La2InCuSi2 (P-6m2)
functional: vdW-DF-cx
average volume per atom: 23.1 Å3/atom